Calculated properties

Formula  Case  Functional  Remark  Result
GaN  In_Ga-Zn_Ga pair, net spin moment: 1 μB for charge 0, 0 μB for charge -1  HSE06 + one-dimensional multiphonon theory  from an extrapolated curve; near or past the s-wave limit, so it only shows fast capture; such values missed their lab check badly, and real capture can be far faster  direct nonradiative multiphonon hole capture cross section at room temperature, initial charge state -1 3.6e-14 cm²; direct nonradiative multiphonon hole capture cross section at T = 150 K, initial charge state -1 6.9e-14 cm²; direct nonradiative multiphonon hole capture cross section at T = 450 K, initial charge state -1 2.4e-14 cm²; direct multiphonon hole capture coefficient at room temperature for the defect in charge state -1 3.6e-07 cm³/s; thermal activation energy of σp near 300 K, hole capture by the defect in charge state -1 -0.02 eV
gaseous TiF3(OH)  name: trifluoro(hydroxo)titanium  binary-encounter-Bethe (BEB) theory on G0W0 levels//ωB97X-D3(BJ)  not checked against measurements  peak total electron-impact ionisation cross-section 8.62 Å²; electron energy at the ionization cross section maximum 111 eV
rhombohedral LaAlO3  Mg_Al-V_O pair, charge -1, atom: O with 1 Al at 1.85 Å, 1 Mg at 2.01 Å and 4 La at 2.48 to 2.84 Å, 2.0 Å from the defect  HSE06 ΔSCF on r²SCAN geometries  such values missed their lab check  O 1s core-electron binding energy shift (ΔCEBE) relative to the pristine lattice -0.48 eV
Si–H bond cleavage in SiH(OH)2-H by HF in aqueous solution  3 additional explicit water molecules, 1 M etchant, associative pathway, not the lowest path found  LC-ωPBE-D3(BJ)/SMD//B3LYP-D4  this method missed its lab check; a structure keeps a stray imaginary mode  Gibbs free energy barrier at 25 °C (largest rise from the reactants or any preceding minimum) 74.6 kJ mol⁻¹